{"formula": "AgSe2Y", "sg": "No. 12", "case": "-0.5% biaxial strain in the (010) plane", "xc": "PBEsol", "volume [Å³/atom]": 24.6}
{"formula": "AgAuTi4Zr6", "sg": "No. 139", "xc": "PBEsol", "elastic constant C33 [GPa]": 139.7, "elastic constant C44 [GPa]": 64.32, "Poisson's ratio (Hill average)": 0.340, "longitudinal speed of sound in a polycrystal [km/s]": 4.716, "transverse speed of sound in a polycrystal [km/s]": 2.321, "elastic Debye temperature [K]": 288.8}